DFT results

| crystal | symmetry | system | theory | result |
|---|---|---|---|---|
| GeSn₃S₆Te₂ | P3m1, no. 156 | - | vdW-DF-cx | density of states within about 0.4 eV of the Fermi energy 0.267 states/eV per atom |
| CrAu₆In | P4/mmm, no. 123 | AFM, alternating (001) planes | PBEsol | density of states within about 0.4 eV of the Fermi energy 0.382 states/eV per atom; highest spin moment of any atom 3.575 Bohr magnetons; total energy with respect to the ferromagnetically initialized calculation -66.16 meV per Cr atom |